Computed values

Formula & Space group & Theory & Energy of formation [eV/atom] \\
\hline
Ag$_{2}$(NO$_{3}$)F & P-6m2 & r2SCAN meta-GGA & -0.42 \\